First-principles data

crystal; symmetry; system; method; remark; result
Al₃As₂Sb; I4̄m2; -; LDA; -; "elastic constant C13 49.64 GPa; elastic constant C33 100.8 GPa; elastic constant C44 48.77 GPa; Poisson's ratio (Hill average) 0.260; Vickers hardness (empirical estimate) 5.806 GPa; longitudinal speed of sound in a polycrystal 5.428 km/s"
WS₂ (tungsten disulfide); -; atomically thin sheet, +3.2% uniaxial strain in its plane, at right angles to a shortest lattice vector; PET-OMat-S (machine-learned potential); without LO-TO splitting; highest zone-center phonon frequency 421 cm-1
CuInSn₂O₆; Amm2; -; TPSS; -; "density of states within about 0.2 eV of the Fermi level 0.290 states/eV per atom; spin polarisation near the Fermi level -77.75 %; largest spin moment on one atom 0.110 μB"
SrFe₂TiO₆; R32; -; LAK; not the ground state; net magnetic moment 1.00 μB/atom
CrS₂ (chromium disulfide); -; atomically thin sheet; PBEsol; -; lowest optical phonon at the zone centre (negative if imaginary) 270.1 cm⁻¹
cubic Laves phase TiCo₂; -; -; PBE; doubtful; spin polarisation near the Fermi level -25.31 %
In₃PAsSb; P3m1; -; PET-OMat-S (machine-learned potential); -; formation energy -0.15 eV/atom
WNi₂Al; Fm3̄m; at 16 GPa; EAM (force field); without LO-TO splitting; highest zone-center phonon frequency 329 cm-1